Computed values

## K2OsO2BrCl3 in Fmm2
LDA results
remark: doubtful: the cell and its end members may not have kept one structure
energy of mixing from K2OsO2Cl4 and K2OsO2Br4 in the I4/mmm structure: 2.295 meV/atom

## K2OsO2Br3Cl in Fmm2
r2SCAN+D3(BJ)-ATM results
remark: doubtful: the cell and its end members may not have kept one structure
energy of mixing from K2OsO2Cl4 and K2OsO2Br4 in the I4/mmm structure: 3.084 meV/atom